SnGeBi2Sb2Te8 (P2) was studied in DFT (PBE), where its ΔHf equals -0.09 eV atom⁻¹. Ta2Mo4CN5 (P3m1) was studied in PET-OMat-S (machine-learned potential), where its ΔHf equals -0.54 eV atom⁻¹.